Computed values

Within PBEsol, yttrium platinum borocarbide (No. 139) is found to have a mean atomic volume of 12.6 Å3/atom.